Task: estimate the HSE result for Ca₅P₃H (No. 193).
Answer: calculated minimum direct energy gap 1.41 eV

Q: What does GGA-PBE give for ordered Ba₀.₅Ca₀.₅Se (No. 166)?
A: The calculated minimum direct energy gap is 2.44 eV.